Simulation summary

Within DFT (r2SCAN), As1 Ba5 Ga2 (space group I4/mcm, no. 140) is found to have an ωp of 1.85 eV, an rms electron group velocity at EF of 3.55 ×10⁵ m/s, a product of electrical resistivity ρ and carrier mean free path λ of 54.2 ×10⁻¹⁶ Ω m², a minimum plasma frequency of 1.00 eV, an ωp,max of 2.15 eV and a ρλ product along the best axis of 40.5 ×10⁻¹⁶ Ω m².

Within hybrid DFT (HSE06), Cu2C2N3H2Br2 (space group C2/c, no. 15) is found to have a theoretical bandgap of 1.6 eV.

Pd5 Pt5 Zr2 (space group C2/m, no. 12) was studied in DFT (r2SCAN), where its N(EF) equals 0.58 per eV per atom.

Na3 Nd2 Te6 Y1 (space group C2/m, no. 12) was studied in r2SCAN+rVV10 shifted to the HSE06 gap, where its refractive index at 589 nm normal to the ab plane equals 2.79, its n (E ∥ b, λ = 589 nm) equals 3.10 and its a-axis refractive index at 589 nm equals 3.10.